Simulation summary

Within r2SCAN+rVV10, the reaction Si-CH3 + H2 → Si-H + CH4 of one molecule with one Si-CH3 bond in porous OSG low-k dielectric (SiCOH) with Si:CH3 = 3:2 (represented by Si27C18O45H54) (cleavage product of one typical scissile bond (1.83 Å), from attack at Si bearing 3 O and 1 C, leaving-group C attached to 3 H and 1 Si at 110°, 110° and 112° to the original bond) (remark: the glass is a bond-switching model) is found to have a distance from the attacked Si to the molecule's attacking H of 1.46 Å.